formula  symmetry  system  functional  remark  result
gaseous MoCl4(NEtMe)  -  name: tetrachloro(ethylmethylamido)molybdenum  ωB97M-V//ωB97X-D3(BJ)  not checked against measurements  vertical electron affinity 2.96 eV; adiabatic electron affinity 3.69 eV; anion vertical detachment energy 3.89 eV
Pd2Al3  P-3m1, No. 164  N interstitial defect  RPBE  not checked against measurements; a host atom left its site as it relaxed  formation energy relative to that of N's most stable site (extreme Pd-rich limit, where a native defect costs no energy) 0.00 eV; formation energy relative to that of N's most stable site (extreme Al-rich limit, where a native defect costs no energy) 0.65 eV; formation energy relative to that of N's most stable site (chemical potentials midway between their two extremes) 0.22 eV
reaction Mo(N(CH3)2)3(NH2)* → Mo(N(CH3)2)2(NH2)* + N(CH3)2* on Mo/N-terminated β-Mo2N(001)  -  -  r²SCAN+rVV10//rev-vdW-DF2  the same calculation in rev-vdW-DF2 missed its lab check; the barrier may be too low, as DFT didn't follow the whole path  activation barrier from the adsorbed reactant 0.55 eV
electron-impact ion-pair formation from gas-phase Cd(OH)2 yielding Cd(OH)⁺ and OH⁻  -  -  CCSD(T)//ωB97X-D3(BJ)  not checked against measurements  thermochemical threshold energy at 0 K 10.09 eV
one Ru atom on a perfect, vacancy-free 1H-NbS2 ML sheet (freestanding)  -  -  rev-vdW-DF2  the same calculation in r2SCAN+rVV10 missed its lab check  binding energy (at its deepest site, against the free atom, positive if bound) 6.45 eV; energy relative to the free atom (at the transition state for passing through) -3.62 eV; energy relative to bulk Ru (at its deepest site) 0.71 eV; energy relative to bulk Ru (at the transition state for passing through) 3.54 eV
amorphous Ga2O3  -  Ga atom (neighbours O at 1.84, 1.86, 1.86, 1.94 and 2.10 Å; nearest metal Ga at 2.87 Å; 4.7 Å from the defect) at an O vacancy holding one H (charge 0; as H on metal; the missing O was bonded to 3 Ga; nearest metals Ga at 1.4 Å, Ga at 1.8 Å, Ga at 2.6 Å, Ga at 3.4 Å and Ga at 3.5 Å)  HSE06 on r²SCAN geometries  a learned potential made the glass; this form is never the stable one in HSE06  net s spin on the atom (in its PAW sphere) 0.003 electrons; net p spin on the atom (in its PAW sphere) 0.004 electrons; net d spin on the atom (in its PAW sphere) 0.001 electrons
zinc-blende ZnS(110), with one H2S for each top Zn, a third of them split into SH and H  -  etch step *Zn + *SH + HBr(g) → *Zn-Br + H2S(g) (HBr turning SH into H2S), 1.22 nm² surface cell  r²SCAN+rVV10  not checked against measurements; the product is barely a minimum; the reference surface relaxed to a lower form  reaction energy (from the separated reactants to the adsorbed products, before desorption) -0.13 eV
the reaction SiH2F* → SiH2* + F* on Ir(211)  -  -  harmonic transition-state theory on optB88-vdW//rev-vdW-DF2  the same calculation in rev-vdW-DF2 missed its lab check on barriers; a pose with a barely broken bond is lower  log10 of the forward rate constant in s⁻¹ (200 °C) 3.4; log10 of the forward rate constant in s⁻¹ (300 °C) 5.0; log10 of the forward rate constant in s⁻¹ (400 °C) 6.1
Si(100)-(2×1), with one H on each dimer atom  -  band of the bend of CH bonded to two C and Hf (mixed with the C-C stretch of CH bonded to two C and Hf; the highest in wavenumber of 6 such; 2 modes per cell) at the reacting site after the step Si-H* + HfCp(NMe2)3 → Si-Hf(C5H5)(NMe2)2* + HNMe2, 1.2 nm² cell  r²SCAN+rVV10  not checked against measurements; this method's intensities are noisy on Si and Ge, and weak ones by twofold or more; the product may have lower forms  infrared intensity (per cell, field normal to the surface) 3.8 km/mol
the gas-phase reaction RuO4 + SiF(OSiH3)3 → RuO3(OSi(OSiH3)3)F  -  second reactant: a molecular model of a fluoride; surface modeled: silica  ωB97X-D3(BJ)  -  activation entropy at 298 K and 1 bar (from separated reactants, singlet path) -182.5 J/(mol K); zero-point contribution to the activation enthalpy (from separated reactants, singlet path) 3.6 kJ/mol
polar orthorhombic (space group No. 29) Hf0.5Zr0.5O2 with Si on 3.12% of cation sites and uncompensated V_O on 3.12% of the O sublattice  -  zero stress, one Zr16Hf15SiO62 special quasirandom structure (SQS)  DFT-r2SCAN  not checked against measurements  lattice constant a 5.268 Å; lattice constant b 5.033 Å; lattice constant c 5.082 Å
Mo  Im-3m  Zr on Mo's site at the coherent twin boundary on (112)  DFT-r2SCAN  -  Bader charge of Zr (on the site nearest the fault plane) 1.23 e; distance from Zr to its nearest atom (on the site nearest the fault plane) 2.796 Å; Bader charge of Zr (far from the fault) 1.20 e; distance from Zr to its nearest atom (far from the fault) 2.777 Å; relaxation volume (far from the fault) 4.8 Å³